{"compound": "RhPb₂", "space_group": "I4/mcm, no. 140", "method": "optB88-vdW", "mean density of states in a window of roughly ±0.2 eV centred on EF [states/eV per atom]": 0.545}
{"compound": "GeSiO₄", "space_group": "Pmn2₁, no. 31", "system": "(100) facet, 5.6-Å-thick slab", "method": "DFT-PBEsol", "electron affinity [eV]": 5.28}
{"compound": "cubic K2SiF6", "space_group": "Fm-3m", "system": "(110) surface, 8.6 Å film", "method": "PBE0@PBE", "ionisation energy [eV]": 10.56}
{"compound": "Na3AgIn2", "space_group": "Fd-3m", "system": "Au substituting for Ag, 1 in 4", "method": "DFT-r2SCAN", "substitution energy E_sub [eV]": -0.66}
{"compound": "schiavinatoite (BNbO₄)", "system": "(110) facet, 4.4-Å-thick slab", "method": "DFT-PBE", "specific surface energy [J/m²]": 1.19}
{"compound": "Ba₄HfZr₃S₁₂", "space_group": "P1̄, no. 2", "method": "PET-OMAD-S (machine-learned potential)", "formation energy referenced to the Pnma phases of BaZrS₃ and BaHfS₃ [meV per atom]": -0.367}
{"compound": "La4Ag8Mg3In", "space_group": "Pm-3m", "method": "DFT-PBE", "mean density of states in a window of roughly ±0.4 eV centred on EF [states/eV per atom]": 0.696, "maximum zone-centre vibrational frequency of the computational cell [cm-1]": 168.2, "formation energy referenced to the Fm3̄m phases of LaAg₂In and LaAg₂Mg [meV per atom]": 2.563}
{"compound": "TaNb", "space_group": "Cmmm", "system": "(010) surface, 9.3 Å film", "method": "PET-MAD-S 1.6 (machine-learned potential)", "specific surface energy [J/m²]": 2.33}
{"compound": "Hf₂TaC₃", "space_group": "I4/mmm, no. 139", "system": "(001) facet, 6.9-Å-thick slab", "method": "DFT-PBE", "mean density of states in a window of roughly ±0.2 eV centred on EF [states/eV per atom]": 0.248}
{"compound": "TiSi", "space_group": "Cmmm, no. 65", "system": "(100) facet, 9.1-Å-thick slab", "method": "DFT-PBE", "vacuum work function [eV]": 3.89}
{"compound": "Pt₂CuAl₆", "space_group": "I4/mmm, no. 139", "system": "(100) facet, 6.2-Å-thick slab", "method": "DFT-PBE", "vacuum work function [eV]": 4.49}
{"compound": "Al₂InGa₉Se₃S₉", "space_group": "P31m, no. 157", "method": "r2SCANh", "calculated electronic band gap [eV]": 2.28}
{"compound": "W₃Al₅", "space_group": "Pmmm, no. 47", "method": "DFT-r2SCAN", "mean density of states in a window of roughly ±0.4 eV centred on EF [states/eV per atom]": 0.489}
{"compound": "L12 LiAu₃", "system": "(111) facet, 4.6-Å-thick slab", "method": "DFT-PBE", "vacuum work function [eV]": 4.82}
{"compound": "CsPbBr₂Cl", "space_group": "P4/mmm, no. 123", "method": "PET-OMat-S+D3(BJ) (machine-learned potential)", "mean atomic volume [Å3/atom]": 39.9}
{"compound": "alpha-MoTe₂", "system": "Bi at the Mo position (BiMo), -2% biaxial strain in the (0001) plane, 1/8 doping", "method": "SCAN", "calculated energy gap between occupied and unoccupied states [eV]": 0.000}
{"compound": "Ge3Sn", "space_group": "P3m1", "system": "(11-20) surface, 4.2 Å film, hydrogen-capped", "method": "WC", "remark": "doubtful: it includes the strain energy of another functional's geometry", "surface energy γ relative to the bulk crystal and gas-phase H₂ [J/m²]": 0.241}
{"compound": "LiAlS2", "space_group": "P3m1", "system": "neutral Al-on-S antisite (next to 3 Al and 1 Li), 36-atom cell, from the pure elements", "method": "DFT-PBE", "defect formation energy [eV]": 4.73}
{"compound": "Al₅GaN₆", "space_group": "P31m, no. 157", "system": "Zn at the Al position (ZnAl) (site 2 of 2), x_Zn = 20%", "method": "PBE+D3", "calculated max. energy gap near EF [eV]": 3.470, "calculated energy gap between occupied and unoccupied states [eV]": 0.000}
{"compound": "RuNiSi₄", "space_group": "C2/m, no. 12", "system": "(100) facet, 6.2-Å-thick slab", "method": "PET-OMat-S (machine-learned potential)", "specific surface energy [J/m²]": 1.22}
{"compound": "HfSnS₄", "space_group": "P3̄m1, no. 164", "system": "Bi at the Sn position (BiSn), sublattice concentration 1/4", "method": "HSEsol", "calculated max. energy gap near EF [eV]": 0.464, "calculated energy gap between occupied and unoccupied states [eV]": 0.000}
{"compound": "WO2", "space_group": "R3m", "method": "DFT-PBE", "remark": "doubtful: it includes the strain energy of another functional's geometry", "ΔHf [eV per atom]": -1.95, "experimental value": "WO2 (P21/c): formation enthalpy = -589.9 kJ/mol (298 K)"}
{"compound": "Hf₂CN", "space_group": "P3̄m1, no. 164", "system": "(101̄0) facet, 5.5-Å-thick slab", "method": "r2SCAN+SOC", "remark": "doubtful: it includes the strain energy of another functional's geometry", "specific surface energy [J/m²]": 2.62}
{"compound": "GaAlNP", "space_group": "R3m, no. 160", "system": "(112̄0) facet, 5.3-Å-thick slab", "method": "WC", "ionisation energy [eV]": 5.30}
{"compound": "InAl₂N₃", "space_group": "P3m1, no. 156", "system": "C at the N position (CN) (site 4 of 6), sublattice concentration 1/18", "method": "DFT-PBEsol", "lattice parameter along the a axis [Å]": 3.239, "lattice constant c [Å]": 16.01, "average nearest-neighbor distance at the 4-coordinate dopant site [Å]": 2.059, "volume change per atom [%]": 0.482}
{"compound": "Mg₄S₂SeTe", "space_group": "P3m1, no. 156", "system": "(112̄0) facet, 4.2-Å-thick slab", "method": "DFT-PBEsol", "electron affinity [eV]": 3.16}
{"compound": "BiSbSTe2", "space_group": "C2/m", "system": "sheet, 2 layers", "method": "PBE0@PBE", "ionisation energy [eV]": 5.29}
{"compound": "HfZrN₂", "space_group": "I4₁/amd, no. 141", "system": "(101) facet, 8.1-Å-thick slab", "method": "PET-OMat-S (machine-learned potential)", "specific surface energy [J/m²]": 1.68}
{"compound": "Ga₂SeS", "space_group": "P3̄m1, no. 164", "system": "nanosheet, 1L", "method": "vdW-DF-C09", "calculated electronic band gap [eV]": 2.33}
{"compound": "PbGe₂C", "space_group": "P6̄m2, no. 187", "system": "(112̄0) facet, 9.8-Å-thick slab", "method": "DFT-PBE", "mean density of states in a window of roughly ±0.2 eV centred on EF [states/eV per atom]": 0.262}
{"compound": "Ga2AlN3", "space_group": "P3m1", "system": "S substituting for N (next to 3 Al and 1 Ga), 1 in 12", "method": "DFT-PBE", "lattice parameter along the a axis [Å]": 3.247, "lattice constant c [Å]": 7.932, "average nearest-neighbor distance at the 4-coordinate dopant site [Å]": 2.297, "volume change per atom [%]": 5.997}
{"compound": "EuCoPdAl₉", "space_group": "P6̄m2, no. 187", "system": "neutral interstitial Pd (Pdᵢ), cell size N_atoms = 24", "method": "DFT-PBEsol", "maximum host-atom displacement [Å]": 0.610}